Q: What does HSE06 on r²SCAN geometries give for AlAs (space group F-43m) doped with O to 1.4×10²¹ cm⁻³ (6.25% substitution of As) (periodic doping, neutral charge state, lattice vectors held at pristine r2SCAN values, 3m symmetry at the dopant, SOC off) (remark: not checked against measurements)?
A: The doping-induced shift of the lowest sublevel of the split E_c (minority spin, ↓) is -0.681 eV, the spectral weight of the lowest level of the split conduction band edge (minority spin) is 10 %, the doping-induced energy shift of the second-lowest CBM sublevel, minority spin is 0.041 eV, the share of the conduction-band-edge spectral weight in its second-lowest split component (minority spin) is 64 %, the doping shift of the third-lowest level of the split conduction-band edge in the minority-spin channel is 0.405 eV and the spectral weight of the third-lowest level into which the conduction band edge splits, minority spin is 21 %.